## Pb2AlTaO6 (P4/mmm)
SevenNet-l3i5 (machine-learned potential) results
volume per atom: 12.6 Å³ per atom

## Al₆C₃SeS₂(101̄0) surface (P31m), 10.4 Å thick film
DFT (PBE) results
conduction band minimum below the vacuum level: 3.07 eV

## Pd₂Ni₃ (C2/m)
EAM (force field) results
volume per atom: 12.7 Å³ per atom

## LiTi₃S₆ (P3̄m1), Ti_{Li}⁰ center, 40-site supercell, all Δμ = 0 relative to the elemental phases
optB88-vdW results
remark: doubtful: it includes the strain energy of another functional's geometry
defect formation enthalpy ΔH_f: 0.51 eV

## alpha-germanium monosulfide, nanosheet, 1-layer
rev-vdW-DF2 results
cleaving energy: 0.51 J m⁻²

## cuprite (cuprous oxide), Liᵢ⁰ center, O-rich environment, 24 atoms per supercell
r2SCAN meta-GGA results
remark: doubtful
defect formation enthalpy ΔH_f: 0.39 eV

## O3-type sodium chromium disulfide(112̄0) surface, 8.8 Å thick film
DFT (PBEsol) results
magnetization M: 0.75 μB per atom

## zinc-blende SnC (F-43m)
PBE0@PBE results
theoretical minimum vertical band gap: 2.068 eV

## LaPtSb (F-43m)
MACE-MPA-0+D3(BJ) (machine-learned potential) results
highest Gamma-point phonon wavenumber of the calculated cell: 149.6 1/cm

## WVS₄ (P6̄m2), Sb_{W} center, substitution level 1/4
vdW-DF-C09 results
remark: doubtful: it includes the strain energy of another functional's geometry
ΔE_sub: 5.72 eV

## LiBC (P63/mmc), Ag substituting for Li, 1 in 18
DFT (PBE) results
theoretical widest band gap in the vicinity of the Fermi level: 0.782 eV
theoretical energy of the lowest unoccupied state relative to the highest occupied state: 0.782 eV

## zincblende boron phosphide(110) surface (F4̄3m), 4.8 Å thick film
DFT (PBEsol) results
surface energy per unit area: 2.22 J m⁻²

## Sc5InN6 (C2/m)
PET-OMAD-S+D3(BJ) (machine-learned potential) results
lowest optical phonon frequency at Γ (imaginary shown as negative): 130.9 1/cm

## yttrium phosphate, (100) thin film, approximately 10 Å thick
DFT (PBEsol) results
conduction band minimum below the vacuum level: 2.33 eV

## ordered Sn₀.₂₅Ge₀.₇₅ (P3m1)
RPBE results
density of states within about 0.4 eV of the Fermi energy: 0.095 states/eV per atom

## zincblende Si₀.₅Ge₀.₅(110) surface, 9.8 Å film with H-terminated surfaces
rSCAN results
conduction band minimum below the vacuum level: 3.38 eV